Calculated properties

With HSEsol, we obtain for a free-standing 2D crystal of Cu$_2$BrI (remark: doubtful) an electron affinity of 3.11 eV.

With PBEsol, we obtain for a free-standing 2D crystal of Sn$_3$S$_4$Se$_2$ (+1.5% equibiaxial in-plane strain) an electron affinity of 5.29 eV.

With HSE06, we obtain for a free-standing 2D crystal of chromium(III) oxide chloride (CrOCl) (in-plane uniaxial ε = -1%, ⊥ shortest lattice translation) an electron affinity of 4.21 eV.

Calculations on a free-standing 2D crystal of CdGe$_5$O$_6$ with r2SCAN+rVV10 (remark: doubtful) yield an electron affinity of 3.53 eV.

Calculations on a free-standing 2D crystal of cadmium dibromide (CdBr$_2$) (cell parameters taken from CdCl$_2$) with r²SCAN yield an electron affinity of 3.40 eV.

Calculations on a sheet of PbFBr with LDA yield an electron affinity of 4.31 eV.

Calculations on a free-standing 2D crystal of Ga$_2$Si$_2$P$_3$Br$_3$ with mTASK (remark: doubtful) yield an electron affinity of 3.14 eV.

With revTPSS, we obtain for a free-standing 2D crystal of indium(II) telluride (InTe) (cell parameters taken from InSe) an electron affinity of 3.68 eV.

Calculations on a free-standing 2D crystal of GaB$_3$N$_2$P$_2$ (in-plane uniaxial ε = +2%, ⊥ shortest lattice translation) with LAK (remark: doubtful) yield an electron affinity of 3.33 eV.

Calculations on a free-standing 2D crystal of bismuthyl chloride (BiOCl) with SCAN yield an electron affinity of 4.69 eV.

Calculations on a free-standing 2D crystal of Sn$_2$GeSe$_6$ with r2SCAN+SOC yield an electron affinity of 5.48 eV.

With PBEsol, we obtain for a sheet of BiSb3SeTe5 (+4% uniaxial strain in its plane, at right angles to a shortest lattice vector) (remark: doubtful) an electron affinity of 4.61 eV.

Calculations on a free-standing 2D crystal of Ge$_2$SeTe (+1.5% equibiaxial in-plane strain) with PBEsol (remark: doubtful) yield an electron affinity of 3.70 eV.

With PBE0@PBE, we obtain for a free-standing 2D crystal of antimony tritelluride (Sb$_2$Te$_3$) an electron affinity of 3.76 eV.

Calculations on a sheet of HfSn2Se6 with HSE06 yield an electron affinity of 5.43 eV.

With SCAN, we obtain for a sheet of SnSeTe (+2% biaxial strain in its plane) an electron affinity of 5.69 eV.

With HISS, we obtain for a free-standing 2D crystal of NpSO$_5$ an electron affinity of 4.79 eV.

With LDA+SOC, we obtain for a free-standing 2D crystal of WMoO$_6$ (remark: doubtful) an electron affinity of 7.02 eV.

Calculations on a free-standing 2D crystal of indium(II) selenide (InSe) (uniaxial strain of +1.6% parallel to the shortest primitive vector) with PBE0@PBE yield an electron affinity of 3.96 eV.

With PBEsol, we obtain for a free-standing 2D crystal of InSbSnTe$_4$ (remark: doubtful) an electron affinity of 4.45 eV.

With LDA, we obtain for a free-standing 2D crystal of Sn$_4$Se$_3$Te (+0.75% equibiaxial in-plane strain) an electron affinity of 3.69 eV.

Calculations on a sheet of Sn2SSe (+2.25% biaxial strain in its plane) with PBE0@PBE yield an electron affinity of 2.96 eV.

Calculations on a free-standing 2D crystal of stannic sulfide (SnS$_2$) (-1.2% equibiaxial in-plane strain) with r²SCAN yield an electron affinity of 5.08 eV.

With LDA, we obtain for a free-standing 2D crystal of As$_5$P (+0.75% equibiaxial in-plane strain) (remark: doubtful) an electron affinity of 4.06 eV.